| formula | case | functional | remark | E(+2/+1) − EV, with EV of Si [eV] |
|---|---|---|---|---|
| a regular Si-Si bond with added 2 H near the interface of nitrided SiO2 on Si(001) | 1.2 Å into the Si from interface 1 | TASK | one site in one model; a metastable level in HSE06; the same calculation in HSE06 missed its lab check | 0.35 |